Crystal	Space group	Method	Result
HoMn2Si2	I4/mmm, tetragonal	DFT (r2SCAN)	mass density 7.05 g/cc; formation energy ΔEcp relative to the most competing phases -56 meV atom⁻¹; total DOS at the Fermi energy 0.37 per eV per atom
NaYBeF6	P21/m	DFT (r2SCAN)	mass density 3.53 g/cc; cohesion energy 5.40 eV atom⁻¹
RbNiFeF7	P4mm, tetragonal	DFT (r2SCAN)	mass density 3.81 g/cc; formation energy ΔEcp relative to the most competing phases 60 meV atom⁻¹; cohesion energy 4.07 eV atom⁻¹
V2MoO6	P42/mnm, tetragonal	DFT (r2SCAN)	mass density 5.26 g/cc; cohesion energy 6.01 eV atom⁻¹; total DOS at the Fermi energy 0.39 per eV per atom